{"compound": "iridarsenite (IrAs2)", "space_group": "P21/c, No. 14", "method": "r²SCAN", "strongest infrared line [cm-1]": 219, "strongest infrared line's intensity [km/mol]": 332, "total infrared intensity [km/mol]": 922, "highest polar longitudinal frequency [cm-1]": 304}
{"compound": "Bi2(SO4)3", "space_group": "C2/c, No. 15", "method": "r²SCAN", "percent change of axes for 1 percent of volume (a)": 0.26, "percent change of axes for 1 percent of volume (b)": 0.17, "percent change of axes for 1 percent of volume (c)": 0.57}
{"compound": "monoclinic PdSe2", "method": "r²SCAN", "mean phonon frequency [cm-1]": 152, "Debye temperature of the mean phonon frequency [K]": 292, "widest phonon gap [cm-1]": 0, "zero point energy [meV/atom]": 28.4, "isochoric specific heat at 298 K [J/(g K)]": 0.269}
{"compound": "hexagonal C40 TiSi2", "system": "600 K", "method": "r²SCAN", "frequency below which heat is carried in 100 nm grains (50%) [cm-1]": 160, "frequency below which heat is carried in 100 nm grains (90%) [cm-1]": 286}
{"compound": "SrCaSn", "space_group": "Pnma", "system": "electrons", "method": "HSE06+SOC", "Seebeck coefficient at 300 K (doping 1e+18 per cm³) [μV/K]": -362, "Seebeck coefficient at 300 K (doping 1e+19 per cm³) [μV/K]": -177, "Seebeck coefficient at 300 K (doping 1e+20 per cm³) [μV/K]": -84, "Seebeck coefficient at 300 K (doping 1e+21 per cm³) [μV/K]": -38}
{"compound": "MgAl2S4 (magnesium aluminum sulfide)", "space_group": "Pnma, No. 62", "system": "n-type carriers", "method": "HSE06+SOC", "Seebeck coefficient at 900 K (doping 1e+18 per cm³) [μV/K]": -646, "Seebeck coefficient at 900 K (doping 1e+19 per cm³) [μV/K]": -448, "Seebeck coefficient at 900 K (doping 1e+20 per cm³) [μV/K]": -253, "Seebeck coefficient at 900 K (doping 1e+21 per cm³) [μV/K]": -95}
{"compound": "rocksalt TmSb", "system": "hole carriers", "method": "r²SCAN+SOC", "remark": "The undoped crystal's own electrons and holes change the coefficient by 10 μV/K or more up to 10²¹ per cm³ at 300 K, up to 10²¹ at 600 K and up to 10²¹ at 900 K, and the second set's often at heavier doping and lower temperature too. Those values, of which some even have their sign reversed, hang on the overlap, and on giving electrons and holes the same relaxation time. r2SCAN can close a real gap. In the DFT code and without spin-orbit coupling, HSE06 gives these bands no gap", "Seebeck coefficient at 600 K (doping 1e+18 per cm³) [μV/K]": -13, "Seebeck coefficient at 600 K (doping 1e+19 per cm³) [μV/K]": -13, "Seebeck coefficient at 600 K (doping 1e+20 per cm³) [μV/K]": -12, "Seebeck coefficient at 600 K (doping 1e+21 per cm³) [μV/K]": 4}
{"compound": "SiAsSe", "space_group": "Pnna", "system": "holes", "method": "HSE06+SOC", "Seebeck coefficient at 300 K (doping 1e+18 per cm³) [μV/K]": 651, "Seebeck coefficient at 300 K (doping 1e+19 per cm³) [μV/K]": 453, "Seebeck coefficient at 300 K (doping 1e+20 per cm³) [μV/K]": 258, "Seebeck coefficient at 300 K (doping 1e+21 per cm³) [μV/K]": 90}
{"compound": "SrCeN2", "space_group": "R-3m", "system": "at 300 K", "method": "r²SCAN", "cubic forces at classical thermal displacements percent of harmonic": 14, "four phonon percent of heat carrying phonons scattering": 8, "tunnelling percent of conductivity": 3}
{"compound": "YAl2N3 (yttrium aluminum nitride)", "space_group": "Cmc21, No. 36", "system": "n-type carriers", "method": "HSE06+SOC", "highest power factor over relaxation time (300 K) [×10¹⁰ W/(m K² s)]": 3.7, "highest power factor over relaxation time (600 K) [×10¹⁰ W/(m K² s)]": 10, "highest power factor over relaxation time (900 K) [×10¹⁰ W/(m K² s)]": 19}
{"compound": "α-GdB3O6", "method": "r²SCAN", "energy of formation [eV/atom]": -2.94}
{"compound": "CaTe2O5", "space_group": "P21/c, No. 14", "system": "hole carriers", "method": "HSE06+SOC", "Seebeck coefficient at 900 K (doping 1e+18 per cm³) [μV/K]": 789, "Seebeck coefficient at 900 K (doping 1e+19 per cm³) [μV/K]": 590, "Seebeck coefficient at 900 K (doping 1e+20 per cm³) [μV/K]": 392, "Seebeck coefficient at 900 K (doping 1e+21 per cm³) [μV/K]": 197}
{"compound": "ZrMoO4 (zirconium molybdenum oxide)", "space_group": "C2/m, No. 12", "method": "r²SCAN+U", "rms displacement at 298 K (Zr, a) [Å]": 0.064, "rms displacement at 298 K (Zr, b) [Å]": 0.083, "rms displacement at 298 K (Zr, c) [Å]": 0.056, "rms displacement at 298 K (Mo, a) [Å]": 0.058, "rms displacement at 298 K (Mo, b) [Å]": 0.057, "rms displacement at 298 K (Mo, c) [Å]": 0.052}
{"compound": "CoGe(BO3)2", "space_group": "R-3, No. 148", "method": "r²SCAN+U", "isochoric specific heat at 298 K [J/(g K)]": 0.600}
{"compound": "AgCd2GaO4 (silver cadmium gallium oxide)", "space_group": "I-42m, No. 121", "system": "n-type carriers", "method": "HSE06+SOC", "Seebeck coefficient at 600 K (doping 1e+18 per cm³) [μV/K]": -391, "Seebeck coefficient at 600 K (doping 1e+19 per cm³) [μV/K]": -202, "Seebeck coefficient at 600 K (doping 1e+20 per cm³) [μV/K]": -65}
{"compound": "Zr3Zn3N", "space_group": "Fd-3m", "method": "r²SCAN", "rms displacement along one axis at 0 K (Zr) [Å]": 0.035, "rms displacement along one axis at 0 K (Zn) [Å]": 0.043, "rms displacement along one axis at 0 K (N) [Å]": 0.053}
{"compound": "CaMn2PN", "space_group": "Cmcm, No. 63", "method": "HSE06", "electronic permittivity": 11.3, "refractive index": 3.36, "birefringence": 0.323, "reflectance below the gap": 0.293, "electronic polarisability [Å³ per formula unit]": 13.4}
{"compound": "Ag2CuAsS4", "space_group": "I-4, No. 82", "method": "r²SCAN", "remark": "without LO-TO splitting", "top optical phonon [cm-1]": 350}
{"compound": "Sr4LaO(BO3)3", "space_group": "Cm, No. 8", "method": "r²SCAN", "electron Frohlich coupling": 3.03, "electron polaron binding [meV]": 169, "electron polaron mass [m_e]": 1.1, "mean longitudinal polar phonon [meV]": 53}
{"compound": "monoclinic Cu2SiS3", "space_group": "Cc, No. 9", "method": "r²SCAN", "refractive indices for light polarised (at θ = 76° from z and φ = 180° from x)": 2.770, "refractive indices for light polarised (along b)": 2.806, "refractive indices for light polarised (at θ = 14° from z and φ = 0° from x)": 2.850}
{"compound": "YNi2Cu3", "space_group": "P6/mmm", "method": "r²SCAN", "electron phonon coupling lambda": 0.14, "three lowest branches share of lambda [%]": 27, "superconducting temperature [K]": 0.00, "superconducting temperature anisotropic [K]": 0.00, "Sommerfeld coefficient with phonon enhancement [mJ/(K² mol of formula units)]": 5.0, "states of both spins at Fermi level [per eV per atom]": 0.31}
{"compound": "Ba3NbP3O", "space_group": "Pnma", "method": "r²SCAN+rVV10", "mean on site force constant (Ba) [N/m]": 75, "mean on site force constant (Nb) [N/m]": 400, "mean on site force constant (P) [N/m]": 112, "mean on site force constant (O) [N/m]": 179}
{"compound": "anti-Ruddlesden-Popper Sr4P2O", "space_group": "I4/mmm, No. 139", "method": "r²SCAN and r²SCAN+rVV10", "highest polar longitudinal frequency [cm-1]": 428}
{"compound": "La3S4 (lanthanum sulfide)", "space_group": "I-43d, No. 220", "method": "r²SCAN", "highest phonon energy [meV]": 34}